P2Te3 [C2/m]
functional: PBEsol+D3
cell volume per atom: 25.0 Å³/atom